Simulation summary

Mo2VSi3C6 (space group P3m1, trigonal); DFT-PBEsol; mean density of states in a window of roughly ±0.4 eV centred on E_F 0.320 states/eV per atom
C14H14N4O4 (space group P-1, triclinic), at 1 GPa; TASK (remark: doubtful); electron effective mass m* 3.02 m0
ordered Cd0.75Zn0.25S (space group R-3m, rhombohedral), at 8 GPa; DFT-HSE06; calculated E_g (direct) 1.143 eV; median photon energy of the optical transitions 5.947 eV
Cd6MgS7 (space group R3m, rhombohedral), +1.5% biaxial strain in the (0001) plane; DFT-r2SCAN; electron effective mass m* 0.17 m0
Mg2CdZnS4 (space group Cm), Cm order; DFT-r2SCAN; E_form -1.26 eV/atom
AsS (space group C2/c, monoclinic), at 1.5 GPa; DFT (LDA) (remark: doubtful); electron effective mass m* 0.40 m0
BiSrF6 (space group R-3m, rhombohedral), at 8 GPa; DFT-r2SCAN; lattice parameter along the a axis 7.096 Å; lattice constant c 7.430 Å; ρ 6.314 g/cm^3; average nearest-neighbour interatomic distance 2.166 Å; ⟨d_NN⟩ (Sr site, 12-fold coordination) 2.657 Å
RuLaGeSi (space group P21/m, monoclinic); SCAN; mean density of states in a window of roughly ±0.2 eV centred on E_F 0.375 states/eV per atom
CoGe2 (space group P42/mnm, tetragonal), +3% biaxial strain in the (001) plane; DFT-r2SCAN; perpendicular strain ε_⊥ along the (001) normal -3.008 %
HfCr6P4 (space group P-6m2); DFT-HSE06; E_form -0.03 eV/atom
ordered Cd0.8Hg0.2O (space group C2/m, monoclinic), +3.6% biaxial strain in the (001) plane, other dimensions held; DFT-PBEsol; strain energy per atom 28.52 meV per atom; average in-plane stress (tensile positive) 8.944 GPa
Ba6NiMn (space group P-31c); PET-OMat-S (machine-learned potential) (remark: not the ground state); bulk modulus B_0 11 GPa
MnReV6 (space group Cmmm, orthorhombic); PET-OMat-S (machine-learned potential); E_form -0.20 eV/atom
Cd5FeZr6 (space group Immm, orthorhombic), on the lattice of Zr6FeZn5; DFT-r2SCAN; mean density of states in a window of roughly ±0.4 eV centred on E_F 0.548 states/eV per atom
CrRu3 (space group Pmm2); LDA (VWN); calculated E_gap 0.00 eV
Cr2VTiN4 (space group Pmm2, orthorhombic), at 4.5 GPa; DFT-PBEsol (remark: doubtful); lattice parameter along the a axis 2.940 Å; b 4.085 Å; lattice constant c 5.682 Å; ρ 6.298 g/cm^3; average nearest-neighbour interatomic distance 2.022 Å; d_min(Cr–first shell) 2.001 Å
ZnAu2SiS3Se (space group Cm, monoclinic); DFT-PBEsol (remark: doubtful: it relaxed to a cell whose proportions differ from the given one's by over 8%); volume per atom 20.9 Å3/atom
CdBaO2 (space group P4/nmm, tetragonal); DFT-r2SCAN; calculated E_gap 1.46 eV
CdCu2SiS2Se2 (space group C2, monoclinic); DFT-PBEsol; bulk modulus B_0 77 GPa
BaTiTe3 (space group P3m1); DFT-PBEsol; elastic constant C33 55.64 GPa; elastic constant C44 20.66 GPa; Poisson's ratio (Voigt–Reuss–Hill average) 0.334; longitudinal wave speed c_L in a polycrystal 3.294 km s⁻¹; speed of sound (shear waves, polycrystal) 1.645 km s⁻¹; Debye temperature from elastic constants 172.4 K
MnB4 (space group Immm), +4.5% shear strain between [001] and [100]; r²SCAN+SOC; total magnetic moment per atom 0.13 μ_B/atom
Co2W5CrMo4 (space group C2/m, monoclinic), on the lattice of Mo4Mn5CrCo2; DFT-r2SCAN; average nearest-neighbour interatomic distance 2.422 Å; ⟨d_NN⟩ (W site, 6-fold coordination) 2.335 Å
SnNb (space group I4/mmm, tetragonal), +0.8% uniaxial strain along [001]; SevenNet-0 (machine-learned potential); strain energy per atom 0.483 meV per atom; uniaxial stress (+ tensile, − compressive) 0.807 GPa
Si9C7 (space group R3m, rhombohedral), at 0.5 GPa; vdW-DF2 (remark: doubtful); mean density of states in a window of roughly ±0.4 eV centred on E_F 0.219 states/eV per atom
SnY3N (space group Pm-3m, cubic); DFT-PBEsol (remark: doubtful: two programs disagree under PBEsol); volume per atom 21.3 Å3/atom
YFeIn (space group C2/m), at 2 GPa; DFT-HSE06 (remark: doubtful: it relaxed to a cell whose proportions differ from the given one's by over 8%); calculated E_gap 0.00 eV
In3Al3P4As2 (space group P3m1); DFT-r2SCAN; volume per atom 23.8 Å3/atom
Pd6SiC2 (space group P-6, hexagonal); PET-MAD-S 1.6 (machine-learned potential); lowest Γ-point phonon frequency excluding acoustic modes (imaginary reported as negative) 51.93 cm^-1
zircon-type VBiO4; DFT-r2SCAN; calculated E_g (direct) 2.847 eV
NpSe (space group Pm-3m); PBEsol+D3(BJ); mean density of states in a window of roughly ±0.2 eV centred on E_F 2.518 states/eV per atom; mean Fermi velocity ⟨v_F⟩ 1.475 10⁵ m/s; spin polarization near E_F 85.31 %; Hill-averaged shear modulus G_H 59.60 GPa; Young's modulus (Voigt–Reuss–Hill average) 151.1 GPa; elastic constant C11 173.0 GPa
MnIr3 (space group I4/mmm), spins parallel; DFT (LDA); total magnetic moment per atom 0.39 μ_B/atom
PbZrMg2O6 (space group R3, rhombohedral), +2% biaxial strain in the (0001) plane; RS-DDH; calculated E_g (direct) 4.279 eV